Computed values

Calculations on MgSiPBi [I2_12_12_1] with BEEF-vdW yield a lowest optical phonon at the zone centre (negative if imaginary) of 59.08 cm⁻¹.
Calculations on NiPtBr6 [R-3] with DFT-HSE06 (remark: not the ground state) yield a lowest optical phonon at the zone centre (negative if imaginary) of 64.07 cm⁻¹.
Calculations on BeCdZn2S4 [R3m] with DFT-r2SCAN yield a lowest optical phonon at the zone centre (negative if imaginary) of 41.95 cm⁻¹, a mean electronic relative permittivity of 5.365, a long-wavelength refractive index (mean over directions) of 2.316 and a birefringence (extraordinary less ordinary index) of 0.052.
Calculations on MgHgZn2Te4 [P-4m2] with DFT-PBEsol yield a lowest optical phonon at the zone centre (negative if imaginary) of 27.71 cm⁻¹.
With r²SCAN+D3(BJ), we obtain for ScBrI2 [C2/m] a lowest optical phonon at the zone centre (negative if imaginary) of 33.44 cm⁻¹.
Calculations on BaScZn4 [Pmmm] with DFT-r2SCAN yield a lowest optical phonon at the zone centre (negative if imaginary) of 76.71 cm⁻¹.
Calculations on fluorite-type PtGa2 [Fm-3m] (+2% uniaxial strain along [001]) with DFT-HSE06 yield a lowest optical phonon at the zone centre (negative if imaginary) of 160.7 cm⁻¹.
With DFT-PBEsol, we obtain for HfNbMo6 [P4/mmm] a lowest optical phonon at the zone centre (negative if imaginary) of 124.3 cm⁻¹, a resistivity from phonons at 300 K (in the basal plane) of 6.358 μΩ cm, a resistivity from phonons at 300 K (along c) of 6.221 μΩ cm, an electron-phonon coupling constant λ of 0.321 and an electrons' mean free path at 300 K of 12.27 nm.
With DFT-r2SCAN, we obtain for RbReCl6 [R-3] (with the lattice vectors of CsReCl6) a lowest optical phonon at the zone centre (negative if imaginary) of 36.13 cm⁻¹.
Calculations on D022 VNi3 [I4/mmm] with HSEsol yield a lowest optical phonon at the zone centre (negative if imaginary) of 209.4 cm⁻¹.
Calculations on Sc4PdNi2Cu [R-3m] with DFT-r2SCAN yield a lowest optical phonon at the zone centre (negative if imaginary) of 74.40 cm⁻¹.
Calculations on Y2AuCu [Amm2] with DFT-PBEsol yield a lowest optical phonon at the zone centre (negative if imaginary) of 98.55 cm⁻¹, an electron-phonon coupling constant λ of 0.390 and an electrons' mean free path at 300 K of 5.184 nm.